Calculated properties

DFT-LDA run on Ba2ZrTiO6 (P4mm), on the lattice of Pb2ZrTiO6 finished: mean distance to the nearest neighbour = 2.118 Å, mean distance from the Ba site to its 4 nearest neighbours = 2.750 Å
DFT (r2SCAN) run on NbCo₂Pt (P4/mmm, No. 123), in the NbCo₂Ni lattice finished: mean distance to the nearest neighbour = 2.547 Å, mean distance from the Pt site to its 12 nearest neighbours = 2.561 Å
DFT-LDA run on InScZnO4 (R3m), +2% uniaxial strain along [11-20], other dimensions held finished: mean distance to the nearest neighbour = 2.018 Å, shortest distance from Sc to its first shell of neighbours = 1.963 Å, longest distance from Sc to its first shell of neighbours = 2.117 Å
DFT (PBE) run on RhGe (Pm3̄m, No. 221), [110], [001] shear strain component = +2.25% finished: mean distance to the nearest neighbour = 2.641 Å, shortest distance from Rh to its first shell of neighbours = 2.641 Å, longest distance from Rh to its first shell of neighbours = 2.698 Å
DFT (PBEsol) run on TiSiC2 (P3m1), -2.4% uniaxial strain along [11-20], other dimensions held finished: mean distance to the nearest neighbour = 1.923 Å, shortest distance from Ti to its first shell of neighbours = 1.965 Å, longest distance from Ti to its first shell of neighbours = 2.060 Å
DFT (r2SCAN) run on Hf2TiMoC4 (C2/m), -1.5% uniaxial strain along [010], other dimensions held finished: mean distance to the nearest neighbour = 2.204 Å, shortest distance from Ti to its first shell of neighbours = 2.186 Å, longest distance from Ti to its first shell of neighbours = 2.208 Å
DFT (PBE) run on Cs₂Pb₂Cl₃Br₃ (P4̄m2, No. 115), ε_biax = +3% in the (001) plane, all other strains zero finished: mean distance to the nearest neighbour = 3.206 Å, shortest distance from Cl to its first shell of neighbours = 2.841 Å, longest distance from Cl to its first shell of neighbours = 3.027 Å
DFT (PBE) run on ordered W₀.₅Mo₀.₅N (Pmm2, No. 25), -1.5% [001] uniaxial strain, lateral dimensions fixed finished: mean distance to the nearest neighbour = 2.170 Å, shortest distance from W to its first shell of neighbours = 2.150 Å, longest distance from W to its first shell of neighbours = 2.193 Å
PBE+D3(BJ) run on Ge4S5Se3 (P3m1), +3.6% shear strain between [1-100] and [0001] finished: mean distance to the nearest neighbour = 2.464 Å, shortest distance from Se to its first shell of neighbours = 2.524 Å, longest distance from Se to its first shell of neighbours = 2.547 Å
DFT (PBEsol) run on CdZnW₂O₈ (P2, No. 3), ε_biax = +1.6% in the (100) plane, all other strains zero finished: mean distance to the nearest neighbour = 1.892 Å, shortest distance from Cd to its first shell of neighbours = 2.217 Å, longest distance from Cd to its first shell of neighbours = 2.365 Å
rev-vdW-DF2 run on BP (P6₃/mmc, No. 194), +1% [11̄00] uniaxial strain, lateral dimensions fixed finished: mean distance to the nearest neighbour = 1.860 Å, shortest distance from P to its first shell of neighbours = 1.860 Å, longest distance from P to its first shell of neighbours = 1.867 Å
DFT (PBE) run on PtTe₂, freestanding sheet finished: mean distance to the nearest neighbour = 2.701 Å, height between the outermost atoms = 2.777 Å, lattice constant a = 4.013 Å, mean distance from the Te site to its 3 nearest neighbours = 2.701 Å
DFT (PBEsol) run on KMnF₃ (P4/mmm, No. 123), in the KFeF₃ lattice finished: mean distance to the nearest neighbour = 2.202 Å, mean distance from the Mn site to its 6 nearest neighbours = 2.039 Å
DFT (PBE) run on RuPtGeSi (P2₁, No. 4), in the FePtGeSi lattice finished: mean distance to the nearest neighbour = 2.432 Å, mean distance from the Ru site to its 4 nearest neighbours = 2.473 Å
DFT (PBE) run on RbLiSO (P3m1, No. 156), in the KLiSO lattice finished: mean distance to the nearest neighbour = 2.087 Å, mean distance from the Rb site to its first shell of neighbours = 2.971 Å
DFT (PBEsol) run on B20 NiSi (P2₁3, No. 198), +3.6% [111] uniaxial strain, lateral dimensions fixed finished: mean distance to the nearest neighbour = 2.365 Å, shortest distance from Si to its first shell of neighbours = 2.353 Å, longest distance from Si to its first shell of neighbours = 2.473 Å
DFT (PBEsol) run on Y₅InN₆ (C2/m, No. 12), in the Sc₅InN₆ lattice finished: mean distance to the nearest neighbour = 2.237 Å, mean distance from the Y site to its 6 nearest neighbours = 2.248 Å
PBE+D3(BJ) run on SbVBr8 (P2), -4.5% biaxial strain in the (010) plane, other dimensions held finished: mean distance to the nearest neighbour = 2.470 Å, shortest distance from V to its first shell of neighbours = 2.312 Å, longest distance from V to its first shell of neighbours = 2.598 Å
DFT (PBEsol) run on ordered In₀.₇₅Ga₀.₂₅As (R3m, No. 160), in the In₃GaP₄ lattice finished: mean distance to the nearest neighbour = 2.476 Å, mean distance from the As site to its 4 nearest neighbours = 2.502 Å
DFT (PBE) run on ordered Ta₀.₅Nb₀.₅C (Pmc2₁, No. 26), in the TaNbN₂ lattice finished: mean distance to the nearest neighbour = 2.036 Å, mean distance from the C site to its 4 nearest neighbours = 2.041 Å
DFT (PBEsol) run on AgAu₆Mg₅ (P3m1, No. 156), in the AgAu₆In₅ lattice finished: mean distance to the nearest neighbour = 2.830 Å, mean distance from the Mg site to its 12 nearest neighbours = 3.106 Å
DFT (PBEsol) run on FeCo2Pt (P2/m), +3.38% shear strain between [010] and [100] finished: mean distance to the nearest neighbour = 2.526 Å, shortest distance from Co to its first shell of neighbours = 2.526 Å, longest distance from Co to its first shell of neighbours = 2.611 Å
DFT (PBE) run on GaAlNP (P3m1), +1.6% biaxial strain in the (0001) plane, other dimensions held finished: mean distance to the nearest neighbour = 2.078 Å, shortest distance from N to its first shell of neighbours = 1.912 Å, longest distance from N to its first shell of neighbours = 2.139 Å
DFT (PBE) run on ScIn₂GaN₄ (Cmmm, No. 65), ε_biax = +2.4% in the (001) plane, all other strains zero finished: mean distance to the nearest neighbour = 2.250 Å, shortest distance from In to its first shell of neighbours = 2.301 Å, longest distance from In to its first shell of neighbours = 2.346 Å
DFT (r2SCAN) run on Pb₂HfZrO₆ (P4/mmm, No. 123), in the Pb₂HfTiO₆ lattice finished: mean distance to the nearest neighbour = 2.181 Å, mean distance from the Zr site to its 6 nearest neighbours = 2.023 Å
DFT (PBEsol) run on YNiC₂ (Amm2, No. 38), in the LaNiC₂ lattice finished: mean distance to the nearest neighbour = 1.857 Å, mean distance from the Y site to its 14 nearest neighbours = 2.906 Å
DFT (PBEsol) run on Ge₂InSb₃Te₄Se₄ (Cm, No. 8), in the Ge₂BiSb₃Te₄Se₄ lattice finished: mean distance to the nearest neighbour = 2.719 Å, mean distance from the In site to its 6 nearest neighbours = 3.023 Å
DFT (PBE) run on Ba2SrZr3O9 (P4mm), on the lattice of Ba2SrTi3O9 finished: mean distance to the nearest neighbour = 2.150 Å, mean distance from the Zr site to its first shell of neighbours = 2.003 Å
DFT (PBEsol) run on rhombohedral LiNbO₃ (R3c, No. 161), +1.6% [0001] uniaxial strain, lateral dimensions fixed finished: mean distance to the nearest neighbour = 1.920 Å, shortest distance from Nb to its first shell of neighbours = 1.882 Å, longest distance from Nb to its first shell of neighbours = 2.129 Å
DFT (PBE) run on Pd2InSb (P21), on the lattice of Ni2InSb finished: mean distance to the nearest neighbour = 2.624 Å, mean distance from the Pd site to its 7 nearest neighbours = 2.711 Å
DFT (PBE) run on Hf2Ti3N5 (R-3m), +2% biaxial strain in the (0001) plane, other dimensions held finished: mean distance to the nearest neighbour = 2.207 Å, shortest distance from Ti to its first shell of neighbours = 2.180 Å, longest distance from Ti to its first shell of neighbours = 2.210 Å
DFT (PBE) run on SrPbHfTiO₆ (Pmmm, No. 47), in the BaSrHfTiO₆ lattice finished: mean distance to the nearest neighbour = 2.176 Å, mean distance from the Pb site to its 12 nearest neighbours = 2.893 Å